At the r²SCAN+SOC level, Ta2NbMoP4 (space group No. 156) shows an average volume per atom of 15.5 Å3/atom.
At the SCAN level, Cs2CdGeS4 (space group No. 82) shows an E_f of -1.01 eV per atom.
According to SCAN+rVV10, LiBiSSe (space group No. 160) has an average volume per atom of 22.4 Å3/atom.
At the SevenNet-0 (machine-learned potential) level, Mg5InZn (space group P4/mmm) shows a softest optical mode frequency at q = 0 (negative if unstable) of 69.60 1/cm.
At the optB88-vdW level, MgAuAl (space group F-43m) shows an average volume per atom of 20.1 Å3/atom.
At the HSEsol level, Ta5Fe (space group P4/mmm) shows an average volume per atom of 16.7 Å3/atom.
At the PET-OMAD-S (machine-learned potential) level, CuIn3Sb2Te2 (space group No. 115) (-2% strain applied along the [100] axis) shows a softest optical mode frequency at q = 0 (negative if unstable) of 34.91 1/cm.
According to HISS, La2GaTe (space group No. 123) has a calculated Eg of 0.00 eV.
According to BEEF-vdW, LaZnAl3 (space group No. 119) has a calculated Eg of 0.00 eV.
According to DD-RSH-CAM, GdOF (space group No. 129) has a magnetic moment of 2.33 μ_B/atom.
At the DFT-HSE06 level, InPb (space group No. 123) (same cell size and shape as InSn) shows a softest optical mode frequency at q = 0 (negative if unstable) of 31.69 1/cm.
According to DFT-r2SCAN, GaAl3N3As (space group No. 156) has a D(E) averaged from about 0.2 eV below to about 0.2 eV above EF of 0.128 states/eV per atom.
At the DFT-r2SCAN level, NaZn2GaO4 (space group No. 121) shows an a-axis length of 4.830 Å, a unit-cell parameter c of 8.384 Å, a density of 4.881 g cm⁻³, an average nearest-neighbor distance of 1.931 Å, a shortest bond length from Zn to its first coordination sphere of 1.986 Å and a d_max from Zn to its first coordination shell of 1.986 Å.
At the DFT-r2SCAN level, ordered Rb0.8K0.2H (space group No. 166) shows a density of 2.452 g cm⁻³, an average nearest-neighbor distance of 2.958 Å, an a-axis length of 4.194 Å, a unit-cell parameter c of 51.48 Å and an average of the 6 shortest interatomic distances from the Rb site of 2.987 Å.
According to DFT-r2SCAN, Ga3AlBN5 (space group No. 160) has a directional harmonic mean hole mass ⟨1/mh*⟩⁻¹ of 0.581 m_0.
According to DFT-r2SCAN, Li3ScAs2 (space group P-3m1) has a shear modulus (VRH average) of 50.77 GPa, a VRH-averaged elastic modulus E of 119.2 GPa, a C11 of 137.0 GPa, a C12 of 32.13 GPa, a C13 of 22.99 GPa and a C33 of 121.1 GPa.
At the DFT (LDA) level, CdSnGeZnO4 (space group Pm) shows an average volume per atom of 13.6 Å3/atom.
At the MACE-MPA-0 (machine-learned potential) level, TaNiSi (space group No. 189) shows a C44 of 161.9 GPa, a νH of 0.289, a polycrystalline longitudinal elastic wave velocity vl of 5.616 km s⁻¹, an isotropic aggregate VS of 3.060 km s⁻¹ and a Debye temperature from elastic wave velocities of 426.9 K.
At the DFT-r2SCAN level, InGaSbAs (space group No. 26) shows a density of 5.527 g cm⁻³, an average nearest-neighbor distance of 2.586 Å, an a-axis length of 4.286 Å, a b-axis length of 7.489 Å, a unit-cell parameter c of 7.137 Å and an average of the 4 shortest interatomic distances from the Sb site of 2.720 Å.
In the lab, unstrained MgTe (phase not stated) shows a band gap of 3.6 eV. At the DFT-PBEsol level, MgTe (space group Fm-3m) (+3% biaxial strain in the (111) plane) (remark: doubtful: the gap is so narrow that the bands may be crossed or inverted) shows a calculated Eg of 0.10 eV.
At the rev-vdW-DF2 level, BaYNi2Si2 (space group No. 99) shows a D(E) averaged from about 0.2 eV below to about 0.2 eV above EF of 0.644 states/eV per atom.
At the HISS level, B11 TiAg shows a D(E) averaged from about 0.2 eV below to about 0.2 eV above EF of 0.291 states/eV per atom and an average Fermi velocity of 4.511 10⁵ m/s.
At the TM level, CaZn2Ga3 (space group No. 191) shows an average volume per atom of 18.1 Å3/atom.
According to DFT-r2SCAN, In2GaAs2Sb (space group No. 164) ([0001]–[1-100] shear strain: +1.12%) has a D(E) averaged from about 0.2 eV below to about 0.2 eV above EF of 0.428 states/eV per atom, an energy difference ΔE with respect to the unstrained lattice of 0.380 meV atom⁻¹ and a shear stress τ of 0.441 GPa.